First-principles data

Q: What does HSE06 give for Hf on Al's site next to Zn on Al's site in wurtzite AlN in P63mc (charge +1, spin 1/2, about Cs symmetry, nucleus: N with 3 Al at 1.90 Å and 1 Zn at 2.19 Å, with the most spin)?
A: The ¹⁴N principal hyperfine coupling constant (smallest in magnitude) is -12.4 MHz, the principal component of A(¹⁴N) with the second-largest magnitude is -12.4 MHz, the largest-magnitude principal value of the ¹⁴N hyperfine tensor is 75.2 MHz and the core-polarization contribution to the ¹⁴N isotropic hyperfine coupling constant is -29.1 MHz.

Q: What does HSE06 give for the Ge–Li complex (Ge_Ga–Li_Ga) in α-GaN (charge 0, spin 1/2, about Cs symmetry, nucleus: N with 3 Ga at 1.94 Å, with the most spin)?
A: The ¹⁴N principal hyperfine coupling constant (smallest in magnitude) is -7.68 MHz, the principal component of A(¹⁴N) with the second-largest magnitude is -7.68 MHz, the largest-magnitude principal value of the ¹⁴N hyperfine tensor is 102 MHz and the core-polarization contribution to the ¹⁴N isotropic hyperfine coupling constant is -37.1 MHz.

Task: estimate the HSE06 result for Al on B's site next to Al on B's site in h-BN in P63/mmc (at the measured lattice, charge +1, spin 1/2, about C2 symmetry, nucleus: N with 1 B at 1.41 Å and 2 Al at 1.80 Å, with the most spin).
Answer: ¹⁴N principal hyperfine coupling constant (smallest in magnitude) -12.8 MHz, principal component of A(¹⁴N) with the second-largest magnitude -14.0 MHz, largest-magnitude principal value of the ¹⁴N hyperfine tensor 91.7 MHz and core-polarization contribution to the ¹⁴N isotropic hyperfine coupling constant -34.9 MHz

Q: What does HSE06 give for the B–Hf complex (B_Si–Hf_Si) in β-Si3N4 in P63/m (charge 0, spin 1/2, about Cs symmetry, nucleus: N with 1 B at 1.59 Å, 1 Si at 1.76 Å and 1 Hf at 2.04 Å, with the most spin)?
A: The ¹⁴N principal hyperfine coupling constant (smallest in magnitude) is -8.70 MHz, the principal component of A(¹⁴N) with the second-largest magnitude is -9.26 MHz, the largest-magnitude principal value of the ¹⁴N hyperfine tensor is 94.8 MHz and the core-polarization contribution to the ¹⁴N isotropic hyperfine coupling constant is -34.6 MHz.